DFT results

Formula  Symmetry  Case  Method  Calculated band gap [eV]
ZnCuPdSr  R3m, no. 160  -  HSE12s  0.0
Al3Ga2NP4  R3m, no. 160  lattice fixed to that of Ga2Al3NAs4  HSE06  0.8
Cu3BeS4  P-43m, no. 215  -  HSE06  0.0
SnC2N4  Pn-3m, no. 224  -  PBEsol  3.7